Simulation summary

Compound; System; Theory; Remark; Result
amorphous HfO₂ with 6.7×10¹⁴ OH/cm²; "reaction O-H* + HfCpCl3 → O-HfCl3* + CpH (HfCpCl3 = trichloro(cyclopentadienyl)hafnium) at a full inhibitor layer of aniline (bound by aniline + OH* → C6H6N* + H2O; 4.2 per nm²), 1.19 nm² of surface per supercell"; ωB97M-V//r²SCAN+rVV10; "not checked against measurements; a surface atom is drawn up, over an unknown barrier; from a constrained structure, not a true saddle; one patch of a glass that a learned potential made; the inhibitors move aside, over an unknown barrier"; "ΔETS (vs. separated reactants) 3.41 eV; ETS − EIS, with the adsorbed state as initial state (IS) 4.10 eV; inhibitor-induced shift in transition-state energy (inhibited minus uninhibited surface, each at its best site) 4.54 eV"
methylated a-SiO₂ representing SiOCH, with surface densities of 2.8 nm⁻² for Si-CH₃ and 1.4 nm⁻² for OH; "reaction O-[C3H9Si]* + SiH(NMe2)3 → O-SiH(NMe2)2* + [C3H9Si]NMe2 (SiH(NMe2)3 = tris(dimethylamino)silane) at a full inhibitor layer of (dimethylamino)trimethylsilane (bound by SiMe3(NMe2) + H* → SiC3H9* + C2H7N; 0.7 per nm²), 1.45 nm² periodic slab, gas held at 10 Pa"; transition-state theory on r²SCAN+rVV10; "not checked against measurements; from a constrained structure, not a true saddle; one patch of a glass that a learned potential made; the slab may have a lower form; with estimated vibrations"; "Arrhenius activation energy of the reaction from the adsorbed state at 250 °C 1.87 eV; log10 of the pre-exponential factor for the reaction from the adsorbed state in s⁻¹ at 250 °C 11.1; log10 k_fwd (k_fwd in s⁻¹, adsorbed reactant) at 250 °C -6.9; log10 of the rate constant of the reverse reaction in s⁻¹ at 250 °C -1.9; log10 of the reactive sticking coefficient at 250 °C -19.2"
bare TiN(100) slab; "dicarbonyl(cyclopentadienyl)(ethyl)ruthenium adsorbed on a full inhibitor layer of aniline (bound by aniline → C6H6N* + ½ H2; 4.5 per nm²), less one molecule per cell,, 1.78 nm² of surface per supercell"; rev-vdW-DF2//r²SCAN+rVV10; not checked against measurements; energy of molecular adsorption, with negative values meaning bound -0.57 eV
clean Ru(0001); "reaction Al(iBu)3 → Al(iBu)2* + iBu* (Al(iBu)3 = triisobutylaluminium) at a full inhibitor layer of butanethiol (bound by BuSH → C4H9S* + ½ H2; 5.7 per nm²), 1.57 nm² periodic slab, gas held at 10 Pa"; transition-state theory on optB88-vdW//r²SCAN+rVV10; "not checked against measurements; a surface atom is drawn up, over an unknown barrier; from a constrained structure, not a true saddle; the top may be a constrained point on the way into the layer; with estimated vibrations"; log10 k_fwd (k_fwd in s⁻¹, adsorbed reactant) at 250 °C -55.1